Computed values

- Cu4Zn2SiGeSe8 (Amm2): HSE03 (remark: doubtful: it includes the strain energy of another functional's geometry) E_mix (ref. Cu2ZnGeSe4 and Cu2ZnSiSe4, both I-42m) 0.927 meV per atom